Calculated properties

PBEsol predicts that Sc-substituted wurtzite AlN (41.7% cation-site substitution) ((0001) film, in-plane biaxial strain 0%, a single quasi-random Al28Sc20N48 configuration) (remark: not checked against measurements) has a unit-cell edge length a of 3.318 Å and a unit-cell dimension along the c axis of 4.929 Å. PBEsol predicts that perovskite GdScO3 ((001) film at +3% biaxial strain, space group Cc, pseudocubic axes a ≤ b) (remark: not checked against measurements) has a unit-cell edge length a of 4.057 Å, a unit-cell dimension b of 4.057 Å, a length of lattice vector c of 3.937 Å, a volume per formula unit of 64.76 Å^3, a ⟨B–X–B⟩ angle (B = octahedral cation, X = bridging anion) of 142.4 deg and a maximum lattice angle deviation from 90° of 1.7 deg. PBEsol predicts that (La, V) co-doped rutile TiO2 with 1 La and 1 V on Ti sites in 8 formula units (most stable configuration found, cell and ions fully relaxed, P1 symmetry, ideal rutile axes (a ≤ b)) (remark: not checked against measurements; the rutile cell is partly reconstructed) has a unit-cell edge length a of 4.874 Å, a unit-cell dimension b of 4.897 Å, a length of lattice vector c of 3.074 Å, a volume per formula unit of 36.21 Å^3 and a maximum lattice angle deviation from 90° of 9.2 deg. LDA predicts that Zn-substituted wurtzite Al0.67Sc0.33N, 12.5% on cation sites, with 4.17% of N sites vacant to compensate (fully relaxed, single Al26Sc16Zn6N46 SQS) (remark: not checked against measurements) has a unit-cell edge length a of 3.291 Å and a unit-cell dimension along the c axis of 4.867 Å.